Calculated properties

| Crystal | System | Functional | Remark | Closest Si···Cl contact, Si of the molecule to Cl of the surface [Å] |
|---|---|---|---|---|
| Si0.5Ge0.5(100)-(2×1), with one Cl on each dimer atom | SiH2Cl2 adsorbed, 1.22 nm² cell | r²SCAN+rVV10 | one random arrangement of the alloy | 3.67 |
| Si(100)-(2×1):Cl with one Cl per dimer atom | SiH4 adsorbed, slab cell with a surface area of 1.18 nm² | r²SCAN+rVV10 | - | 3.67 |